Calculated properties

We ran PBE0-D3(BJ)/SMD//B3LYP-D4 with no outer waters on the aqueous conversion of [SnCl2(H2O)] (trigonal pyramidal, singlet) to [SnCl2(H2O)2] (seesaw, singlet) (balanced by liquid water) (remark: not checked against measurements) and found that its standard Gibbs energy change at 25 °C is 3.5 kJ/mol.

We ran PBE0-D3(BJ)/SMD//B3LYP-D4 with no outer waters on the aqueous conversion of [Pt(C5H7O2)(OH)3(H2O)2] (octahedral, singlet, ligand bound by 1 C) to [Pt(C5H7O2)(OH)3(H2O)] (octahedral, singlet, ligand bound by 2 carbonyl O) (balanced by liquid water; ligand, in any protonation state: acetylacetonate) (remark: not checked against measurements) and found that its standard Gibbs energy change at 25 °C is -25.0 kJ/mol.

When the aqueous conversion of [Ce(C6H6O7)(H2O)6]⁺ (capped square antiprismatic, doublet, ligand bound by 1 alcohol OH and 2 carboxyl O, protonated at carboxyl O and coordinated alcohol O) to [Ce(C6H6O7)(H2O)5]⁺ (dodecahedral, doublet, ligand bound by 1 alcohol OH and 2 carboxyl O, protonated at carboxyl O and coordinated alcohol O) (balanced by liquid water; ligand, in any protonation state: citrate) is calculated with ωB97M-V/SMD//B3LYP-D4 with no outer waters (remark: not checked against measurements), the standard Gibbs energy change at 25 °C is 3.1 kJ/mol.

We ran ωB97M-V/SMD//B3LYP-D4 with 12 explicit outer waters and a learned potential's vibrations on the aqueous conversion of [Ni(C3H4N2)2(OH)(H2O)3]⁺ (octahedral, triplet, ligand bound by 2 ring N, protonated at ring N ×2) to [Ni(C3H3N2)(C3H4N2)(H2O)4]⁺ (octahedral, triplet, ligand bound by 2 ring N, protonated at ring N) (balanced by liquid water; ligand, in any protonation state: pyrazole) (remark: not checked against measurements; unsure by about 10 kJ/mol) and found that its standard Gibbs energy change at 25 °C is 13.0 kJ/mol.

We ran ωB97M-V/SMD//B3LYP-D4 with no outer waters on the aqueous conversion of [Co(C2H7O7P2)(H2O)4]²⁺ (octahedral, singlet, ligand bound by 2 phosphoryl O, protonated at alcohol O and phosphoryl O ×3) to [Co(C2H7O7P2)(H2O)5]²⁺ (octahedral, quintet, ligand bound by 1 phosphoryl O, protonated at phosphoryl O ×4) (balanced by liquid water; ligand, in any protonation state: 1-hydroxyethane-1,1-diphosphonate) (remark: not checked against measurements) and found that its standard Gibbs energy change at 25 °C is 28.3 kJ/mol.

We ran ωB97M-V/SMD//B3LYP-D4 with no outer waters on the aqueous conversion of [Ce(C7H3NO4)(H2O)6]⁺ (capped square antiprismatic, doublet, ligand bound by 2 carboxyl O and 1 ring N) to [Ce(C7H3NO4)(H2O)5]⁺ (dodecahedral, doublet, ligand bound by 2 carboxyl O and 1 ring N) (balanced by liquid water; ligand, in any protonation state: dipicolinate) (remark: not checked against measurements) and found that its standard Gibbs energy change at 25 °C is 3.9 kJ/mol.

We ran LC-ωPBE-D3(BJ)/SMD//B3LYP-D4 with no outer waters on the aqueous conversion of [Cr(C2H4NO2)(OH)(H2O)3]⁺ (octahedral, quartet, ligand bound by 1 amine N and 1 carboxyl O) to [Cr(C2H5NO2)(OH)2(H2O)3]⁺ (octahedral, quartet, ligand bound by 1 carboxyl O, protonated at amine N) (balanced by liquid water; ligand, in any protonation state: glycinate) (remark: not checked against measurements) and found that its standard Gibbs energy change at 25 °C is 36.3 kJ/mol.

We ran ωB97M-V/SMD//B3LYP-D4 with no outer waters on the aqueous conversion of [Fe(C5H7O2)(OH)(H2O)2] (distorted trigonal bipyramidal, quintet, ligand bound by 2 carbonyl O) to [Fe(C5H7O2)(OH)(H2O)] (tetrahedral, quintet, ligand bound by 2 carbonyl O) (balanced by liquid water; ligand, in any protonation state: acetylacetonate) (remark: not checked against measurements) and found that its standard Gibbs energy change at 25 °C is 4.4 kJ/mol.

When the aqueous conversion of [Ba(NH3)(OH)(H2O)6]⁺ (distorted dodecahedral, singlet) to [Ba(NH3)(OH)(H2O)5]⁺ (capped octahedral, singlet) (balanced by liquid water) is calculated with ωB97M-V/SMD//B3LYP-D4 with no outer waters (remark: not checked against measurements), the standard Gibbs energy change at 25 °C is 13.0 kJ/mol.

When the aqueous conversion of [Hf(C5H9NO2)(OH)4(H2O)] (octahedral, singlet, ligand bound by 1 carboxyl O, protonated at amine N) to [Hf(C5H8NO2)(OH)3(H2O)2] (pentagonal bipyramidal, singlet, ligand bound by 1 amine N and 1 carboxyl O) (balanced by liquid water; ligand, in any protonation state: L-prolinate) is calculated with r²SCAN-D4/SMD//B3LYP-D4 with no outer waters (remark: not checked against measurements), the standard Gibbs energy change at 25 °C is 21.0 kJ/mol.

We ran r²SCAN-D4/SMD//B3LYP-D4 with no outer waters on the aqueous conversion of [La(C2H4NO2)(OH)(H2O)7]⁺ (tricapped trigonal prismatic, singlet, ligand bound by 1 carboxyl O) to [La(C2H4NO2)(OH)(H2O)6]⁺ (dodecahedral, singlet, ligand bound by 1 carboxyl O) (balanced by liquid water; ligand, in any protonation state: glycinate) (remark: not checked against measurements) and found that its standard Gibbs energy change at 25 °C is 1.8 kJ/mol.

We ran PBE0-D3(BJ)/SMD//B3LYP-D4 with no outer waters on the aqueous conversion of [Ti(C5H7O2)2(H2O)2]²⁺ (octahedral, singlet, ligand bound by 4 carbonyl O) to [Ti(C5H7O2)(C5H8O2)(OH)(H2O)]²⁺ (octahedral, singlet, ligand bound by 4 carbonyl O, protonated at C) (balanced by liquid water; ligand, in any protonation state: acetylacetonate) (remark: not checked against measurements) and found that its standard Gibbs energy change at 25 °C is 6.7 kJ/mol.

We ran PBE0-D3(BJ)/SMD//B3LYP-D4 with no outer waters on the aqueous conversion of [Cd(C2H7NO)2(H2O)2]²⁺ (distorted octahedral, singlet, ligand bound by 2 alcohol OH and 2 amine N, protonated at coordinated alcohol O ×2) to [Cd(C2H7NO)2(H2O)3]²⁺ (octahedral, singlet, ligand bound by 1 alcohol OH and 2 amine N, protonated at alcohol O and coordinated alcohol O) (balanced by liquid water; ligand, in any protonation state: ethanolamine) (remark: not checked against measurements) and found that its standard Gibbs energy change at 25 °C is 12.5 kJ/mol.

When the aqueous conversion of [Ti(C2H5NO2)(OH)(H2O)4]²⁺ (octahedral, doublet, ligand bound by 1 carboxyl O, protonated at amine N) to [Ti(C2H4NO2)(H2O)4]²⁺ (octahedral, doublet, ligand bound by 1 amine N and 1 carboxyl O) (balanced by liquid water; ligand, in any protonation state: glycinate) is calculated with LC-ωPBE-D3(BJ)/SMD//B3LYP-D4 with no outer waters (remark: not checked against measurements), the standard Gibbs energy change at 25 °C is 12.7 kJ/mol.

We ran ωB97M-V/SMD//B3LYP-D4 with no outer waters on the aqueous conversion of [Y(C2H3O2)(OH)(H2O)5]⁺ (distorted dodecahedral, singlet, ligand bound by 2 carboxyl O) to [Y(C2H3O2)(OH)(H2O)6]⁺ (square antiprismatic, singlet, ligand bound by 1 carboxyl O) (balanced by liquid water; ligand, in any protonation state: acetate) (remark: not checked against measurements) and found that its standard Gibbs energy change at 25 °C is 13.4 kJ/mol.

When the aqueous conversion of [Ba(NH3)(H2O)8]²⁺ (capped square antiprismatic, singlet) to [Ba(NH3)(H2O)6]²⁺ (capped trigonal prismatic, singlet) (balanced by liquid water) is calculated with LC-ωPBE-D3(BJ)/SMD//B3LYP-D4 with no outer waters (remark: not checked against measurements), the standard Gibbs energy change at 25 °C is -5.6 kJ/mol.